DFT results

Within r²SCAN, an O atom (bonded to 2 In and 2 Zn; 3.00 Å from the defect) at interstitial H (charge -1; as H on metal; nearest metals Zn at 1.7 Å, Zn at 1.7 Å, Zn at 2.6 Å, Zn at 2.7 Å and Zn at 3.0 Å) in amorphous 2:1:3 indium-gallium-zinc oxide (remark: such values missed their lab check; a learned potential made the glass; usually not the lowest form at this charge; includes a lasting rearrangement of the glass) is found to have an electric quadrupole coupling constant C_Q of the O-17 nucleus of 2.25 MHz and a quadrupolar asymmetry parameter η$_{Q}$ of 0.70. Within HSE06 on r²SCAN geometries, an O atom (bonded to 4 In; 3.77 Å from the defect) at interstitial H (charge +1; as a hydroxyl; nearest metals Ga at 2.4 Å, Zn at 2.4 Å, Zn at 2.7 Å, In at 3.0 Å and In at 3.2 Å) in amorphous 3:1:1 indium-gallium-zinc oxide (remark: such values missed their lab check; a learned potential made the glass) is found to have an electric quadrupole coupling constant C_Q of the O-17 nucleus of 1.27 MHz. Within HSE06 on r²SCAN geometries, an O atom (bonded to 1 In and 2 Ga at 1.85 to 2.14 Å) in amorphous In-Ga-Zn oxide (In:Ga:Zn = 2:3:1) (defect-free, quenched sample 5) (remark: such values missed their lab check; a learned potential made the glass) is found to have an electric quadrupole coupling constant C_Q of the O-17 nucleus of 4.49 MHz. An O atom (bonded to 3 In at 2.06 to 2.25 Å) in amorphous form of In$_{2}$O$_{3}$ (quenched structure 7, no defects) was studied in r²SCAN (remark: such values missed their lab check; a learned potential made the glass), where its electric quadrupole coupling constant C_Q of the O-17 nucleus equals 5.00 MHz and its quadrupolar asymmetry parameter η$_{Q}$ equals 0.58. Within LAK on r²SCAN geometries, an O atom (bonded to 2 In and 2 Ga; 2.59 Å from the defect) at an O vacancy (charge 0; the missing O was bonded to 1 In and 2 Ga; nearest metals In at 1.7 Å, Ga at 1.8 Å, Ga at 2.6 Å, Ga at 3.1 Å and In at 3.8 Å) in amorphous 3:2:1 indium-gallium-zinc oxide (remark: such values missed their lab check; a learned potential made the glass) is found to have an electric quadrupole coupling constant C_Q of the O-17 nucleus of -3.18 MHz. Within HSE06 on r²SCAN geometries, an O atom (bonded to 1 In and 3 Zn; 2.94 Å from the defect) at interstitial H (charge -1; as H on metal; nearest metals Zn at 1.7 Å, In at 1.9 Å, Zn at 2.7 Å, Zn at 2.8 Å and Zn at 3.0 Å) in indium zinc oxide (amorphous, 1 In per 5 Zn) (remark: such values missed their lab check; a learned potential made the glass; usually not the lowest form at this charge; includes a lasting rearrangement of the glass; the sign means little, as η is near 1) is found to have an electric quadrupole coupling constant C_Q of the O-17 nucleus of 1.68 MHz. Within r²SCAN, an O atom (bonded to 3 Ga; 2.60 Å from the defect) at interstitial H (charge -1; as H on metal; nearest metals Ga at 1.6 Å, Ga at 2.5 Å, Zn at 2.6 Å, Ga at 2.9 Å and Ga at 3.1 Å) in gallium zinc oxide (amorphous, 2 Ga per 1 Zn) (remark: such values missed their lab check; a learned potential made the glass; usually not the lowest form at this charge) is found to have an electric quadrupole coupling constant C_Q of the O-17 nucleus of 4.49 MHz and a quadrupolar asymmetry parameter η$_{Q}$ of 0.21. Within r²SCAN, an O atom (bonded to 3 In and 1 Ga at 2.02 to 2.32 Å) in indium gallium oxide (amorphous, 1 In per 2 Ga) (quenched structure 5, no defects) (remark: such values missed their lab check; a learned potential made the glass; the sign means little, as η is near 1) is found to have an electric quadrupole coupling constant C_Q of the O-17 nucleus of 2.05 MHz and a quadrupolar asymmetry parameter η$_{Q}$ of 0.97.